Simulation summary

wurtzite zinc oxide (P6<sub>3</sub>mc), Ni<sub>Zn</sub> defect, charge +1, spin 3/2, about C3v symmetry, nucleus: Zn with 4 O at 1.96 to 2.03 Å, 3.22 Å from the atom with the most spin, mean of 3 alike by DD-PBE0 on HSE06 geometries (remark: the isotropic part lacks core polarization) -> ⁶⁷Zn isotropic hyperfine interaction A<sub>iso</sub> -0.90 MHz, axial component (A∥ − A<sub>iso</sub>)/2 of the ⁶⁷Zn hyperfine tensor 0.24 MHz
monoclinic IGZO (P2/m), N<sub>O</sub> defect, Ga and Zn ordered in rows, charge +1, spin 1, on the O site with 2 Ga and 2 Zn at a mean 1.99 Å, about Cs symmetry, nucleus: Zn with 3 O at 1.95 to 1.97 Å and 1 N at 2.04 Å, 2.04 Å from the atom with the most spin, mean of 2 alike by HSE06 (remark: this charge is never the stable one; the isotropic part lacks core polarization) -> ⁶⁷Zn isotropic hyperfine interaction A<sub>iso</sub> -17.6 MHz, axial component (A∥ − A<sub>iso</sub>)/2 of the ⁶⁷Zn hyperfine tensor 4.00 MHz